Relaxed structures from a DFT study of Al on Ge's site next to As on Ge's site in Ge (Fd-3m)

They can include metastable forms and reference structures, such as a clean host or a free molecule. Learned potentials proposed many of the starting structures, and made any amorphous part.

A periodic cell (AlAsGe254), relaxed in HSE06:
256
Lattice="-11.372 11.372 11.372 11.372 -11.372 11.372 11.372 11.372 -11.372" pbc="T T T"
Ge 8.528 8.528 -8.525
Ge 11.351 11.378 -8.535
Ge 8.529 14.187 -8.513
Ge 7.106 7.105 -7.105
Ge 12.792 7.111 -7.11
Ge 9.953 9.948 -7.105
Ge 7.095 12.792 -7.093
Ge 8.528 5.685 -5.684
Ge 14.21 5.687 -5.689
Ge 5.684 8.527 -5.684
Ge 11.369 8.527 -5.684
Ge 8.528 11.369 -5.684
Ge 5.679 14.213 -5.677
Ge 7.107 4.264 -4.264
Ge 12.791 4.265 -4.265
Ge 4.265 7.104 -4.261
Ge 9.95 7.106 -4.263
Ge 7.106 9.949 -4.262
Ge 4.258 12.793 -4.258
Ge 8.527 2.841 -2.843
Ge 14.212 2.843 -2.843
Ge 5.684 5.681 -2.838
Ge 11.37 5.684 -2.841
Ge 17.044 5.688 -2.845
Ge 8.528 8.527 -2.842
Ge 5.682 11.368 -2.842
Ge 2.84 14.216 -2.84
Ge 8.528 14.213 -2.844
Ge 7.105 1.422 -1.421
Ge 12.792 1.422 -1.419
Ge 18.486 1.413 -1.394
Ge 4.259 4.263 -1.42
Ge 9.948 4.263 -1.42
Ge 15.631 4.263 -1.42
Ge 1.429 7.1 -1.394
Ge 7.107 7.107 -1.421
Ge 12.791 7.108 -1.422
Ge 4.261 9.945 -1.419
Ge 9.95 9.951 -1.422
Ge 1.42 12.795 -1.419
Ge 7.106 12.792 -1.422
Ge 4.264 15.638 -1.421
Ge 1.421 18.482 -1.421
Ge 8.527 0 0
Ge 14.214 -0.001 0.001
Ge 19.901 -0.016 0.028
Al 0.002 2.84 0.003
Ge 5.681 2.842 0.002
Ge 11.37 2.842 0.001
Ge 17.051 2.841 0.002
Ge 2.858 5.685 0.028
Ge 8.527 5.686 0.002
Ge 14.212 5.686 0
Ge 0.001 8.536 0.002
Ge 5.695 8.536 0.002
Ge 11.37 8.529 0.001
Ge 2.843 11.372 0.001
Ge 8.532 11.375 0
Ge 0 14.216 0.001
Ge 5.685 14.215 -0.001
Ge 2.842 17.06 0
Ge 0.001 19.905 0.002
Ge 1.418 -1.408 1.419
Ge 7.103 -1.419 1.421
Ge 12.792 -1.423 1.422
Ge 4.25 1.425 1.419
Ge 9.948 1.421 1.422
Ge 15.634 1.416 1.427
Ge 21.31 1.429 1.415
Ge 18.486 4.237 1.43
Ge 1.414 4.276 1.415
Ge 7.104 4.264 1.422
Ge 12.792 4.262 1.421
Ge -1.395 7.1 1.43
Ge 4.279 7.119 1.423
Ge 9.949 7.109 1.423
Ge 15.636 7.105 1.421
Ge 1.426 9.952 1.427
Ge 7.113 9.956 1.422
Ge -1.419 12.795 1.421
Ge 4.265 12.794 1.422
Ge 1.422 15.638 1.422
Ge -1.422 18.482 1.422
Ge 2.837 -2.836 2.838
Ge 8.527 -2.84 2.839
Ge 14.214 -2.845 2.844
Ge 5.678 0.006 2.838
Ge 11.372 0 2.843
Ge 17.058 -0.004 2.847
Ge 8.527 2.844 2.843
Ge 14.214 2.842 2.844
Ge 2.836 2.863 2.837
Ge 5.687 5.687 2.847
Ge 11.371 5.683 2.841
Ge 2.846 8.528 2.847
Ge 8.529 8.533 2.847
Ge 0 11.372 2.844
Ge 5.687 11.372 2.844
Ge -2.84 14.216 2.841
Ge 2.842 14.215 2.843
Ge -0.001 17.06 2.843
Ge 0.027 5.685 2.859
Ge 7.102 -4.259 4.258
Ge 4.26 -1.418 4.261
Ge 9.947 -1.42 4.263
Ge 15.634 -1.424 4.267
Ge 1.418 1.425 4.251
Ge 7.103 1.423 4.262
Ge 12.792 1.421 4.266
Ge -1.42 4.263 4.259
Ge 4.266 4.262 4.267
Ge 9.949 4.264 4.264
Ge 15.641 4.262 4.262
Ge -4.262 7.104 4.266
Ge 1.422 7.119 4.279
Ge 7.109 7.108 4.267
Ge 12.794 7.101 4.259
Ge -1.419 9.945 4.262
Ge 4.266 9.952 4.267
Ge 9.953 9.953 4.27
Ge -4.259 12.793 4.259
Ge 1.422 12.794 4.266
Ge 7.11 12.794 4.265
Ge -1.422 15.637 4.265
Ge 4.262 15.639 4.263
Ge 14.208 -5.686 5.694
Ge 5.681 -2.839 5.682
Ge 11.375 -2.839 5.682
Ge 2.837 0.005 5.679
Ge 8.527 0.004 5.683
Ge 14.214 -0.001 5.688
Ge 0.001 2.842 5.682
Ge 5.687 2.845 5.688
Ge 11.372 2.844 5.686
Ge -2.839 5.681 5.685
Ge 2.846 5.687 5.688
Ge 8.53 5.686 5.688
Ge 14.218 5.685 5.683
Ge -5.685 8.527 5.685
Ge 0.002 8.536 5.695
Ge 5.687 8.53 5.688
Ge 11.374 8.52 5.68
Ge -2.843 11.368 5.683
Ge 2.843 11.372 5.688
Ge 8.528 11.378 5.694
Ge -5.677 14.213 5.679
Ge -0.002 14.215 5.686
Ge 5.682 14.211 5.682
Ge 7.094 -7.091 7.095
Ge 4.257 -4.259 7.103
Ge 9.933 -4.251 7.094
Ge 1.42 -1.419 7.104
Ge 7.102 -1.415 7.103
Ge 12.792 -1.421 7.11
Ge -1.422 1.421 7.105
Ge 4.261 1.423 7.104
Ge 9.949 1.423 7.107
Ge -4.265 4.264 7.108
Ge 1.421 4.264 7.105
Ge 7.109 4.264 7.109
Ge 12.795 4.265 7.106
Ge -7.106 7.105 7.107
Ge -1.421 7.107 7.108
Ge 4.266 7.108 7.11
Ge 9.951 7.107 7.108
Ge -4.263 9.949 7.107
Ge 7.11 9.949 7.111
Ge 12.794 9.936 7.096
Ge 1.422 9.956 7.114
Ge -7.093 12.792 7.096
Ge -1.423 12.792 7.106
Ge 4.264 12.794 7.11
Ge 11.38 -5.66 8.503
Ge 14.208 -2.851 8.529
Ge 2.838 -2.84 8.528
Ge 8.526 -2.83 8.527
Ge -0.001 0 8.528
Ge 5.682 0.004 8.528
Ge 11.372 0.003 8.529
Ge 2.842 2.843 8.528
Ge 8.53 2.845 8.531
Ge -5.685 5.685 8.529
Ge 0.002 5.686 8.528
Ge 5.687 5.686 8.53
Ge 11.374 5.687 8.529
Ge -8.526 8.528 8.528
Ge -2.842 8.527 8.529
Ge 2.846 8.533 8.53
Ge 8.533 8.53 8.534
Ge -5.685 11.369 8.529
Ge -0.001 11.375 8.532
Ge 5.694 11.378 8.529
Ge -8.514 14.187 8.53
Ge 8.502 14.206 8.503
As 9.932 -7.089 9.932
Ge 7.094 -4.252 9.934
Ge 4.262 -1.42 9.948
Ge 1.422 1.421 9.949
Ge 7.106 1.423 9.95
Ge -1.421 4.263 9.949
Ge 4.264 4.264 9.95
Ge 9.951 -1.417 9.952
Ge 9.951 4.266 9.952
Ge -4.263 7.106 9.951
Ge 1.422 7.109 9.95
Ge 7.108 7.107 9.952
Ge -7.106 9.948 9.954
Ge -1.423 9.951 9.951
Ge 4.269 9.953 9.953
Ge 9.951 9.956 9.953
Ge 8.502 -5.66 11.38
Ge 5.682 -2.839 11.376
Ge 2.842 0 11.373
Ge 8.528 0.003 11.373
Ge 0.001 2.842 11.371
Ge 5.685 2.844 11.372
Ge -2.842 5.684 11.37
Ge 2.84 5.683 11.371
Ge 8.528 5.687 11.374
Ge -5.685 8.527 11.37
Ge 0 8.529 11.371
Ge 5.679 8.52 11.374
Ge -8.536 11.378 11.353
Ge 1.422 -1.423 12.793
Ge 7.109 -1.421 12.793
Ge -1.419 1.422 12.793
Ge 4.265 1.421 12.793
Ge -4.266 4.265 12.792
Ge 1.42 4.262 12.793
Ge 7.106 4.265 12.795
Ge -7.111 7.112 12.793
Ge -1.423 7.108 12.792
Ge 4.258 7.101 12.794
Ge 7.095 9.936 12.795
Ge 5.694 -5.686 14.209
Ge 8.528 -2.851 14.209
Ge 2.843 -2.845 14.215
Ge 0 -0.001 14.215
Ge 5.687 -0.001 14.215
Ge -2.844 2.843 14.212
Ge 2.843 2.842 14.215
Ge -5.69 5.687 14.211
Ge 0 5.686 14.212
Ge 5.682 5.685 14.219
Ge 4.266 -1.424 15.635
Ge 1.426 1.416 15.635
Ge -1.421 4.263 15.632
Ge 4.261 4.262 15.642
Ge 1.42 7.105 15.637
Ge -2.846 5.688 17.045
Ge 2.846 -0.004 17.059
Ge 0.001 2.841 17.051
Ge -1.395 1.413 18.487
Ge 1.429 4.237 18.487
Ge 0.027 -0.016 19.902
Ge 1.414 1.428 21.311

A periodic cell (AlAsGe254), relaxed in r2SCAN:
256
Lattice="-11.352 11.352 11.352 11.352 -11.352 11.352 11.352 11.352 -11.352" pbc="T T T"
Ge 8.512 8.513 -8.51
Ge 11.331 11.358 -8.519
Ge 8.513 14.162 -8.498
Ge 7.094 7.093 -7.093
Ge 12.769 7.099 -7.097
Ge 9.935 9.931 -7.092
Ge 7.082 12.77 -7.08
Ge 8.513 5.675 -5.674
Ge 14.185 5.677 -5.678
Ge 5.674 8.512 -5.674
Ge 11.349 8.512 -5.674
Ge 8.512 11.349 -5.674
Ge 5.668 14.188 -5.666
Ge 7.094 4.256 -4.256
Ge 12.768 4.258 -4.257
Ge 4.258 7.092 -4.253
Ge 9.932 7.093 -4.255
Ge 15.601 7.1 -4.262
Ge 7.093 9.931 -4.254
Ge 4.25 12.771 -4.25
Ge 8.511 2.836 -2.837
Ge 14.186 2.838 -2.838
Ge 5.673 5.671 -2.833
Ge 11.349 5.674 -2.836
Ge 17.014 5.678 -2.84
Ge 8.513 8.512 -2.836
Ge 14.185 8.517 -2.839
Ge 5.671 11.348 -2.837
Ge 2.834 14.191 -2.834
Ge 8.513 14.188 -2.839
Ge 7.091 1.419 -1.418
Ge 12.769 1.42 -1.416
Ge 18.452 1.41 -1.392
Ge 4.25 4.255 -1.417
Ge 9.93 4.256 -1.417
Ge 15.603 4.256 -1.417
Ge 1.427 7.089 -1.392
Ge 7.094 7.094 -1.418
Ge 12.768 7.095 -1.419
Ge 4.253 9.929 -1.416
Ge 9.932 9.933 -1.42
Ge 1.417 12.772 -1.416
Ge 7.093 12.769 -1.419
Ge 4.255 15.61 -1.418
Ge 1.418 18.449 -1.418
Ge 8.511 0 0
Ge 14.189 -0.001 0.001
Ge 19.865 -0.015 0.029
Al 0.002 2.834 0.004
Ge 5.671 2.837 0.002
Ge 11.349 2.837 0.002
Ge 17.02 2.836 0.002
Ge 2.852 5.675 0.029
Ge 8.511 5.676 0.003
Ge 14.186 5.676 0.001
Ge 0 8.521 0.002
Ge 5.684 8.521 0.003
Ge 11.35 8.514 0.001
Ge 2.837 11.352 0.001
Ge 8.516 11.355 0
Ge 0 14.192 0.001
Ge 5.675 14.19 -0.001
Ge 2.836 17.03 0
Ge 0 19.87 0.002
Ge 1.415 -1.405 1.416
Ge 7.09 -1.416 1.418
Ge 12.769 -1.42 1.42
Ge 4.242 1.422 1.416
Ge 9.93 1.418 1.42
Ge 15.606 1.414 1.424
Ge 21.273 1.427 1.412
Ge 18.452 4.23 1.429
Ge 1.41 4.267 1.412
Ge 7.091 4.257 1.419
Ge 12.769 4.254 1.419
Ge -1.393 7.089 1.429
Ge 4.27 7.107 1.42
Ge 9.931 7.096 1.421
Ge 15.607 7.093 1.419
Ge 1.423 9.935 1.424
Ge 7.1 9.939 1.42
Ge -1.418 12.772 1.419
Ge 4.257 12.772 1.42
Ge 1.418 15.611 1.42
Ge -1.42 18.449 1.419
Ge 2.831 -2.831 2.833
Ge 8.512 -2.835 2.834
Ge 14.188 -2.839 2.839
Ge 5.668 0.006 2.833
Ge 11.351 0.001 2.838
Ge 17.027 -0.004 2.842
Ge 8.511 2.839 2.838
Ge 14.189 2.837 2.839
Ge 2.831 2.858 2.833
Ge 5.676 5.677 2.842
Ge 11.35 5.673 2.836
Ge 2.841 8.513 2.842
Ge 8.513 8.517 2.842
Ge -0.001 11.352 2.839
Ge 5.676 11.352 2.839
Ge -2.836 14.191 2.836
Ge 2.836 14.19 2.838
Ge -0.002 17.03 2.838
Ge 5.672 17.029 2.834
Ge 0.027 5.675 2.854
Ge 1.414 1.422 4.244
Ge 7.089 -4.252 4.251
Ge 4.252 -1.415 4.253
Ge 9.929 -1.417 4.256
Ge 15.606 -1.421 4.259
Ge 7.09 1.42 4.255
Ge 12.769 1.418 4.259
Ge -1.418 4.255 4.252
Ge 4.258 4.254 4.26
Ge 9.931 4.256 4.257
Ge 15.612 4.254 4.255
Ge -4.255 7.092 4.259
Ge 1.419 7.107 4.272
Ge 7.096 7.095 4.259
Ge 12.77 7.089 4.252
Ge -1.417 9.929 4.255
Ge 4.258 9.935 4.259
Ge 9.935 9.935 4.262
Ge -4.252 12.771 4.252
Ge 1.418 12.772 4.259
Ge 7.096 12.771 4.257
Ge -1.42 15.61 4.257
Ge 4.254 15.612 4.256
Ge 14.183 -5.675 5.684
Ge 5.671 -2.834 5.673
Ge 11.355 -2.834 5.672
Ge 2.831 0.006 5.669
Ge 8.511 0.004 5.673
Ge 14.188 -0.001 5.678
Ge 0 2.837 5.672
Ge 5.677 2.84 5.678
Ge 11.351 2.839 5.676
Ge -2.835 5.671 5.675
Ge 2.84 5.677 5.678
Ge 8.514 5.676 5.678
Ge 14.192 5.675 5.673
Ge -5.676 8.512 5.676
Ge 0.001 8.521 5.686
Ge 5.676 8.515 5.678
Ge 11.353 8.505 5.67
Ge -2.839 11.348 5.673
Ge 2.837 11.352 5.678
Ge 8.512 11.358 5.684
Ge -5.668 14.188 5.67
Ge -0.002 14.19 5.676
Ge 5.67 14.186 5.672
Ge 7.08 -7.079 7.082
Ge 9.915 -4.243 7.082
Ge 1.417 -1.416 7.091
Ge 7.089 -1.413 7.09
Ge 12.769 -1.419 7.098
Ge -1.42 1.419 7.093
Ge 4.253 1.42 7.091
Ge 9.931 1.421 7.095
Ge -4.258 4.256 7.096
Ge 1.418 4.257 7.093
Ge 7.095 4.257 7.097
Ge 12.771 4.257 7.094
Ge -7.094 7.093 7.095
Ge -1.42 7.094 7.096
Ge 4.258 7.095 7.097
Ge 9.932 7.095 7.096
Ge -4.256 9.931 7.095
Ge 1.418 9.939 7.102
Ge 7.097 9.931 7.099
Ge 12.771 9.918 7.084
Ge -7.082 12.77 7.084
Ge -1.421 12.769 7.094
Ge 4.255 12.771 7.098
Ge 11.362 -5.647 8.486
Ge 8.51 -2.825 8.512
Ge 14.183 -2.845 8.514
Ge -0.002 0 8.513
Ge 5.672 0.004 8.513
Ge 11.351 0.003 8.514
Ge 2.837 2.839 8.513
Ge 8.515 2.84 8.516
Ge -5.675 5.675 8.514
Ge 0.001 5.676 8.513
Ge 5.676 5.676 8.516
Ge 11.353 5.677 8.515
Ge -8.512 8.513 8.514
Ge -2.838 8.512 8.514
Ge 2.84 8.517 8.515
Ge 8.518 8.515 8.519
Ge -5.676 11.349 8.514
Ge -0.002 11.355 8.518
Ge 5.682 11.357 8.514
Ge -8.5 14.162 8.515
Ge 8.484 14.179 8.486
Ge 12.762 -9.925 9.923
As 9.915 -7.078 9.916
Ge 7.08 -4.243 9.917
Ge 4.254 -1.417 9.931
Ge 9.933 -1.414 9.935
Ge 1.418 1.418 9.931
Ge 7.093 1.421 9.932
Ge -1.419 4.256 9.932
Ge 4.256 4.256 9.932
Ge 9.933 4.259 9.935
Ge -4.256 7.093 9.934
Ge 1.419 7.096 9.933
Ge 7.094 7.095 9.934
Ge -7.094 9.931 9.936
Ge -1.421 9.933 9.934
Ge 4.26 9.935 9.936
Ge 9.933 9.939 9.935
Ge -8.521 11.358 11.332
Ge 8.484 -5.647 11.364
Ge 5.67 -2.834 11.356
Ge 2.836 0.001 11.353
Ge 8.512 0.003 11.353
Ge 0 2.837 11.351
Ge 5.675 2.839 11.353
Ge -2.837 5.674 11.351
Ge 2.834 5.673 11.352
Ge 8.513 5.677 11.354
Ge -5.675 8.512 11.35
Ge -0.001 8.514 11.351
Ge 5.668 8.505 11.355
Ge 1.418 -1.42 12.771
Ge 7.096 -1.419 12.771
Ge -1.418 1.42 12.77
Ge 4.257 1.418 12.771
Ge -4.259 4.258 12.77
Ge 1.417 4.254 12.77
Ge 7.093 4.257 12.773
Ge -7.099 7.099 12.77
Ge -1.421 7.095 12.77
Ge 4.25 7.089 12.772
Ge 7.082 9.918 12.773
Ge 5.682 -5.675 14.185
Ge 2.837 -2.839 14.19
Ge 8.512 -2.845 14.185
Ge -0.001 -0.001 14.19
Ge 5.676 -0.001 14.19
Ge -2.84 2.838 14.188
Ge 2.837 2.837 14.19
Ge -0.001 5.676 14.188
Ge 5.671 5.675 14.194
Ge 4.258 -1.421 15.608
Ge 1.423 1.414 15.608
Ge -1.419 4.256 15.604
Ge 4.253 4.254 15.614
Ge 1.417 7.093 15.609
Ge 2.841 -0.004 17.029
Ge 0 2.836 17.022
Ge -2.841 5.678 17.016
Ge -1.393 1.41 18.454
Ge 1.427 4.23 18.453
Ge 0.027 -0.015 19.867
